Q: What does r2SCAN give for LuMg$_2$Ir (Cmcm)?
A: The bulk modulus is 81 GPa.

Q: What does r2SCAN give for PrMgGe (P4/nmm)?
A: The bulk modulus is 64 GPa.

Task: estimate the r2SCAN+rVV10 result for LaTh$_2$As$_3$ (C2/m).
Answer: bulk modulus 96 GPa

Task: estimate the r2SCAN+rVV10 result for potassium metaaluminate (KAlO$_2$) (I-42d).
Answer: bulk modulus 78 GPa